DFT results

Within DFT-PBEsol, Ga2PtRhTi2 (P-6m2) (biaxially strained by +1.6% in the (0001) plane) (remark: without LO-TO splitting) is found to have a highest-frequency Γ mode without LO–TO splitting of 302 cm⁻¹.